Computed values

Compound  Symmetry  Case  Functional  Remark  Result
amorphous multicomponent oxide with In, Ga and Zn cations in a mole ratio of 1:3:2  -  O atom (bonded to 1 In and 2 Ga at 1.89 to 2.10 Å), pristine, quenched model 8  r²SCAN  such values missed their lab check; a learned potential made the glass  ¹⁷O quadrupole coupling C_Q (eQV_zz/h) 2.89 MHz; quadrupolar asymmetry parameter η$_Q$ 0.75
zincblende Si$_{0.5}$Ge$_{0.5}$  F$\bar{4}$3m, no. 216  Ag atom occupying a Si lattice site, ordered alloy, total magnetic moment 1 μB for q = 0 and 2 μB for q = -1  HSE06  the spin is unsure  (−1/0) defect level above the top of the valence band 0.49 eV; (−1/0) defect level below the bottom of the conduction band 0.60 eV